At the PBEsol level, Sr3AsBi (space group Pm-3m) shows a polycrystalline P-wave velocity of 3.542 km s⁻¹, an isotropic aggregate V<sub>S</sub> of 2.105 km s⁻¹ and a Debye temperature from elastic constants of 204.5 K.
According to PBE, CoRu3Si4 (space group Pm) has a cell volume per atom of 13 Å³/atom.
According to PBEsol, the ruthenium platinum nickel germanide Ru<sub>2</sub>PtNiGe<sub>4</sub> (space group #6) (-1% uniaxial strain along [100]) has a longest Pt–X distance (X = first-shell neighbor) of 3.224 Å and an avg. transverse strain ε<sub>T</sub> of 0.454 %.
At the PBEsol level, the tantalum titanium silicide TaTi<sub>7</sub>Si<sub>8</sub> (space group #47) shows a cell volume per atom of 14 Å³/atom.
At the PBEsol level, the potassium strontium iron arsenide KSrFe<sub>4</sub>As<sub>4</sub> (space group #12) (+0.5% uniaxial strain along [001]) shows a cell volume per atom of 18 Å³/atom.
At the optB88-vdW level, Ge<sub>3</sub>Sb<sub>2</sub>Se<sub>3</sub>Te<sub>3</sub> (space group #12) shows a cell volume per atom of 29 Å³/atom.
According to PBE, the thulium chromium silicide TmCrSi (space group #62) has a cell volume per atom of 18 Å³/atom.
According to PBEsol, the strontium bismuth tantalum oxide Sr<sub>2</sub>BiTaO<sub>6</sub> (space group #38) has a formation energy from the elements of -2.5 eV per atom.
At the MACE-MPA-0 (machine-learned potential) level, the indium gallium aluminum phosphide InGa<sub>2</sub>Al<sub>3</sub>P<sub>6</sub> (space group #6) shows a cell volume per atom of 22 Å³/atom.
According to PBEsol, Ru<sub>4</sub>GeSi<sub>3</sub> (space group #146) (on the lattice of Fe4GeSi3) (remark: doubtful: the gap is so narrow that the bands may be crossed or inverted) has a computed minimum direct band gap of 0.222 eV.
At the PBE+D3(BJ) level, Si2N2O (space group Cmc21) (-0.5% biaxial strain in the (001) plane) shows a directionally averaged hole effective mass (harmonic mean) of 2.556 m_e.
At the SevenNet-l3i5 (machine-learned potential) level, the manganese zinc oxide MnZnO<sub>2</sub> (space group #156) (-3% biaxial strain in the (0001) plane) shows a cell volume per atom of 13 Å³/atom.
According to PBEsol, Ba2ZrSnO6 (space group P4/mmm) (+3.6% biaxial strain in the (110) plane) has an ε(0) of 66.
At the LDA level, a sheet of GeBi2STe3 (+1.5% uniaxial strain in its plane, at right angles to a shortest lattice vector) shows an average nearest-neighbor distance of 2.885 Å, a vertical distance between the top and bottom atoms of 10.45 Å, a minimum first-shell coordination distance d<sub>min</sub> of Ge of 2.777 Å, a longest Ge–X distance (X = first-shell neighbor) of 3.001 Å and a lateral strain ε<sub>lat</sub> (in-plane) of -0.359 %.
According to PBE+D3(BJ), the tin platinum sulfide Sn<sub>2</sub>PtS<sub>6</sub> (space group #164) has a min. optical phonon freq. at Γ (imag. as negative) of 27.13 cm^-1, a relative permittivity ε<sub>r</sub> (electronic contribution, averaged over directions) of 10.75 and a static refractive index n(0) averaged over directions of 3.279.
At the r2SCAN+D3(BJ) level, W4S3Te5 (space group Pm) (+1% uniaxial strain along [010]) shows a lattice constant a of 5.995 Å, a unit cell dimension b of 3.391 Å, a unit-cell edge length c of 14.23 Å, a mass density of 8.467 g cm⁻³, an average nearest-neighbor distance of 2.578 Å and a minimum first-shell coordination distance d<sub>min</sub> of W of 2.393 Å.